Calculated properties

Calculations on LaPt2Au3 (P6/mmm) with DFT (r2SCAN) yield an energy of formation of -0.63 eV/atom.
With r2SCAN+rVV10, we obtain for C14H18Ag2I4N2 (P-1) an energy of formation of -0.11 eV/atom.
Calculations on Pd5Au6Zn intermetallic (Immm) with DFT (r2SCAN) yield an energy of formation of -0.18 eV/atom.
With r2SCAN+rVV10, we obtain for C22H14Cl2O (Pc) an energy of formation of -0.01 eV/atom.